Calculated properties

r2SCAN predicts that the O–vacancy complex in hafnium metal (Hf) (P6_3/mmc) (oxygen with 5 Hf in its first coordination shell) has a d_min(O-Hf) of 2.18 Å, a shortest distance from O to the ideal lattice position of a remaining Hf atom of 2.15 Å and a d(O–nearest vacant Hf site) of 2.3 Å.